Calculated properties

## amorphous InGaZnO₄ with 6.9 OH/nm², reaction O-H* + O-GaMe2* → (O)2GaMe* + CH4 (later ligand exchange; following O-H* + GaMe3 → O-GaMe2* + CH4; the grafted Ga is bonded to two O of the surface), 1.16 nm² cell
HSE06-D3(BJ)//r²SCAN+rVV10 results
remark: r2SCAN+rVV10 missed its lab check on barriers; one patch of a glass that a learned potential made; other bonds change too
E_a: 1.38 eV
reverse barrier height with respect to the products in their adsorbed state: 0.95 eV
overall reaction barrier, maximum energy rise from any state to a subsequent state, including product desorption: 1.46 eV